DFT results

1. monoclinic Cu₅Sn₂S₇ [C2]: r2SCAN mean Bader atomic volume of copper 13.6 Å3, mean Bader atomic volume of tin 18.7 Å3, mean Bader atomic volume of sulfur 24.0 Å3